We ran PBEsol + Landauer transport on Ag at the Σ3 (112)[1-10] symmetric tilt grain boundary (coherent twin) in bcc Mo (substituting for Mo, 8.22 solute atoms per nm²) (remark: the same calculation in r2SCAN missed its lab check on pure metals' clean boundaries; the solute changed the boundary's structure; may not be converged) and found that its specific resistance added to the clean boundary's is 0.386 fΩ m², its specific resistance is 1.03 fΩ m², its mean electron reflection probability is 56.2 % and its Landauer conductance per area is 0.5435 ×10¹⁵ S/m².
We ran transition-state theory on RPBE//r2SCAN+rVV10 on the reaction Ge (adatom) + Si (top layer) → Ge (top layer) + Si (adatom) (an adatom's exchange into the top layer) on bare Si(001)-(2×1) surface, biaxial strain −1.5% (2.29 nm² surface cell) (remark: not checked against measurements; a bare dimer is flat rather than buckled in some state; a spin crossing wasn't calculated; its electronic state is in doubt) and found that its log10 of the rate constant of crossing the barrier in s⁻¹ (400 °C) is 3.7, its log10 of the rate constant of crossing the barrier in s⁻¹ (600 °C) is 5.8, its log10 of the rate constant of crossing the barrier in s⁻¹ (800 °C) is 7.2 and its log10 of the rate constant of crossing the barrier in s⁻¹ (1000 °C) is 8.1.
We ran ωB97X-D3(BJ) on gaseous pyrrole and found that its zero-point energy is 2.268 eV.
We ran DFT (r2SCAN) on a free-standing 1.71 nm thick (100) film of cubic rhodium metal (Fm-3m) (9-atomic-layer-thick film) (remark: not checked against measurements) and found that its excess energy over the bulk crystal (0 K) is 0.261 eV/atom and its excess energy per nominal surface area (0 K) is 2.60 J/m².
We ran HSE06 on r2SCAN geometries on an O atom (bonded to 1 In, 1 Ga and 2 Zn; 2.45 Å from the defect) at an O vacancy holding one H (charge +1; as H on metal; the missing O was bonded to 2 Ga and 2 Zn; nearest metals Ga at 1.8 Å, Ga at 2.3 Å, Zn at 2.3 Å, Zn at 2.5 Å and Zn at 3.2 Å) in amorphous InGaZnO_x (In/Ga/Zn molar ratio 1/3/6) (remark: such values missed their lab check; a learned potential made the glass) and found that its quadrupole coupling C_Q of ¹⁷O is 3.88 MHz.
We ran RPBE-D3//r2SCAN+rVV10 on H₂O₂ adsorbed on the hydroxylated monoclinic HfO₂ (-111) surface (2.3 terminal OH/nm² and 2.3 bridging OH/nm²) (molecular adsorbate, areal density 0.76 nm⁻²) (remark: not checked against measurements) and found that its adsorption energy (negative if bound) is -1.26 eV.
We ran ωB97M-V/SMD//B3LYP-D4 on the aqueous cleavage of the Si-Si bond of SiH2(OH)-SiH2CH3 (a cluster model of carbon-doped silicon) by HF2⁻ (extra explicit waters: 3, etchant: 1 M, mechanism: associative) (remark: this method missed its lab check) and found that its electronic energy of the reactant complex relative to the separated reactants is -36.2 kJ/mol, its electronic energy of the first transition state relative to the separated reactants (Si-F forms) is -6.3 kJ/mol, its electronic energy of the intermediate relative to the separated reactants (adduct) is -25.9 kJ/mol, its electronic energy of the second transition state relative to the separated reactants (Si-Si breaks and 2 H transfers) is 27.7 kJ/mol and its electronic energy of the product complex relative to the separated reactants is -177.5 kJ/mol.
When Al_3 cluster on the clean GaAs(110) surface (most stable configuration found, no reaction with the surface) is calculated with r2SCAN+rVV10 (remark: this method missed its lab check; the flat form isn't level), the binding energy per atom against isolated adatoms (positive if bound) is 0.47 eV, the energy to detach one atom as an isolated adatom is 0.85 eV, the energy per atom relative to the bulk metal is 0.96 eV and the binding energy per atom against free atoms (positive if bound) is 2.78 eV.
When the mean line of the regular C atoms inside the 4H-SiC in a stack of SiO₂ on 4H-SiC(0001) and (000-1) (model 4) is calculated with PBEsol ΔSCF on HSE06 geometries (remark: one small model of the interface), the core-level C 1s binding energy (from the valence band maximum of 4H-SiC, calibrated to one measured line) is 282.25 eV.
When Br_ad on the Al/Sc-terminated (111) facet of Al₃Sc is calculated with rev-vdW-DF2, the shortest bond from adsorbate Br to surface Sc is 2.66 Å and the shortest bond from adsorbate Br to surface Al is 2.80 Å.
We ran LAK on r2SCAN geometries on a Ga atom (neighbours O at 1.89, 1.89, 1.90, 1.95 and 2.14 Å; nearest metal Ga at 2.87 Å; 4.27 Å from the defect) at an O vacancy holding one H (charge 0; as H on metal; the missing O was bonded to 3 Ga; nearest metals Ga at 1.6 Å, Ga at 1.8 Å, Ga at 2.0 Å, Ga at 3.2 Å and Ga at 3.4 Å) in am-Ga₂O₃ (remark: not checked against measurements; a learned potential made the glass; the isotropic part lacks core polarization; this form is never the stable one in HSE06) and found that its isotropic ⁶⁹Ga hyperfine coupling is 78.6 MHz, its principal ⁶⁹Ga hyperfine value (smallest in size) is 75.6 MHz, its principal ⁶⁹Ga hyperfine value (middle in size) is 75.9 MHz and its principal ⁶⁹Ga hyperfine value (largest in size) is 84.3 MHz.
We ran TASK on three-coordinated Si defect (2 × N, 1 × O neighbors) near the interface of Si(001) with Si₄O₅N₂ (1.9 Å deep in a-Si₄O₅N₂, measured from interface 1) (remark: one site in one model; one charge is only metastable; the same calculation in HSE06 missed its lab check) and found that its transition level above valence band of Si (0/-1) is 1.59 eV.